First-principles data

formula; space group; functional; remark; formation energy per atom [eV/atom]
Mo₂TiZrS₈; Cm, #8; r2SCAN+D3(BJ); -; -1.20
CuPd₂As; Fm3̄m, #225; PET-OMat-S (machine-learned potential); -; -0.21
SbTaO4; Cmc21; SevenNet-0+D3(BJ) (machine-learned potential); -; -2.27
Hf3P4; R-3m; PBEsol; -; -0.96
Tl₂LaAcSe₄; P2/m, #10; PBEsol; -; -1.38
BaMgAu; P4/nmm; optB86b-vdW; -; -0.58
MgCdSi2P4; I-4; PBEsol+D3(BJ); -; -0.28
BiSc₂LiO₆; R3, #146; MACE-MPA-0+D3(BJ) (machine-learned potential); -; -2.57
Co₂LuYC₂; Fmmm, #69; BEEF-vdW; -; -0.34
CdPb₄S₅; I4/m, #87; PET-OMat-S (machine-learned potential); -; -0.53
RhMoV₆; Cmmm, #65; r2SCAN-L; -; -0.20
CuPd₂Mg; P4/mmm, #123; HSE06; doubtful: it includes the strain energy of another functional's geometry; -0.62
LaCa₂N₂; R3̄m, #166; SevenNet-0 (machine-learned potential); doubtful: it includes the strain energy of another functional's geometry; -1.05
ScCsS₂; R3̄m, #166; vdW-DF2; -; -2.08
NbHfBN; R3m, #160; LDA; doubtful: it includes the strain energy of another functional's geometry; -1.22
ThCdNAs; R-3m; r2SCAN; -; -1.23